First-principles data

Compound, Space group, Theory, Mean energy of a set of vacancies [eV]
CaLaCu3Si, Cmmm, r²SCAN, 1.52
monoclinic VMoAl3Si, No. 5, r²SCAN, 2.49
tetragonal NbGe2 (niobium digermanide), No. 139, r²SCAN, 2.72
Nb4Fe6AlSi, P-3m1, r²SCAN, 2.65
monoclinic Hf2GaAl, No. 12, r²SCAN, 2.71
trigonal Rh3Pt3Sn2Bi4, No. 164, r²SCAN+rVV10, 0.72
tetragonal V4Tc, No. 87, r²SCAN, 3.32
Co3BeAl2, P-3m1, r²SCAN, 2.01
orthorhombic ZrGe3, No. 63, r²SCAN, 0.37